Calculated properties

At the r2SCAN+rVV10 level, Bi3Sb5O12 (space group I-43m) shows a magnetic moment of 0.0 μB per atom. According to r2SCAN, KGdHfO4 (space group Pbcm) (remark: the magnetic order is undecided) has a magnetic moment of 0.0 μB per atom. According to r2SCAN, Pd6B (space group C2) (remark: the magnetic order is undecided) has a magnetic moment of 0.1 μB per atom. At the r2SCAN level, Ca2SnGeS4 (space group P31) shows a magnetic moment of 0.0 μB per atom. At the r2SCAN+rVV10 level, CsRbAgNbS4 (space group C2/c) shows a magnetic moment of 0.0 μB per atom. According to r2SCAN, BiVO4 (space group P-43m) has a magnetic moment of 0.0 μB per atom. According to r2SCAN+rVV10, TlAg2AlS4 (space group I-4) has a magnetic moment of 0.0 μB per atom. At the r2SCAN level, Ti(SO4)(OH)2 (space group Pnma) shows a magnetic moment of 0.0 μB per atom. At the r2SCAN+rVV10 level, Cu19Sn20I (space group P-3m1) shows a magnetic moment of 0.0 μB per atom. According to optB86b-vdW, GeTe (space group P-31c) has a magnetic moment of 0.0 μB per atom. At the r2SCAN level, Sr2AgTcO6 (space group P21/c) shows a magnetic moment of 0.0 μB per atom. At the r2SCAN level, NaPd5 (space group P6/mmm) shows a magnetic moment of 0.0 μB per atom. At the r2SCAN+rVV10 level, CsSrSb (space group P4/nmm) shows a magnetic moment of 0.0 μB per atom. According to r2SCAN+rVV10, TaOCl2 (space group C2/m) has a magnetic moment of 0.0 μB per atom. According to r2SCAN, HfV2O7 (space group R-3m) has a magnetic moment of 0.0 μB per atom. According to r2SCAN, K3Na2Ag3Sn4O12 (space group C2/m) has a magnetic moment of 0.0 μB per atom. At the r2SCAN+rVV10 level, Ba4P2S (space group I-42d) shows a magnetic moment of 0.0 μB per atom. According to r2SCAN+rVV10, Ir2Si3Se3 (space group R-3) has a magnetic moment of 0.0 μB per atom. At the r2SCAN+rVV10 level, Hg5Cd41Te (space group P3) shows a magnetic moment of 0.0 μB per atom. At the r2SCAN level, Co2AsP3 (space group P21) shows a magnetic moment of 0.0 μB per atom. According to r2SCAN, Co2V2O7 (space group P21/c) has a magnetic moment of 0.0 μB per atom. According to r2SCAN, WRe2Rh3 (space group P2/c) has a magnetic moment of 0.0 μB per atom. According to r2SCAN, Pb4PtIr3O13 (space group R3m) has a magnetic moment of 0.0 μB per atom. According to PBEsol, YNi2Cu3 (space group Imm2) has a magnetic moment of 0.0 μB per atom.